Nb5VRhNi (Pmm2) | PET-OMat-S (machine-learned potential) | compression modulus 187 GPa
MoIr3Ni2 (C2/m) | GGA-PBEsol | compression modulus 316 GPa
MnCo2 (Fd-3m) | PET-OMat-S (machine-learned potential) | compression modulus 157 GPa
ordered Hg0.6Zn0.4Te (R3m) | PET-MAD-S 1.6 (machine-learned potential) | compression modulus 42 GPa
EuNiGa6 (P4/mmm) | MACE-MPA-0 (machine-learned potential) | compression modulus 63 GPa
LaY4 (Cmmm) | PET-OMat-S (machine-learned potential) | compression modulus 31 GPa
PbHOBr (P63mc) | optB88-vdW | compression modulus 40 GPa
CuFe2Se4 (C2/m) | GGA-PBEsol | compression modulus 91 GPa
Rh3Pt2Ni (C2/m) | GGA-PBEsol | compression modulus 276 GPa
Mn5Ga2Si (I4/mmm) | PET-OMat-S (machine-learned potential) | compression modulus 140 GPa
Ba6Mo2N6O (R-3) | GGA-PBEsol | compression modulus 56 GPa
Pb4HgSe5 (I4/mmm) | GFN1-xTB (tight binding) | compression modulus 88 GPa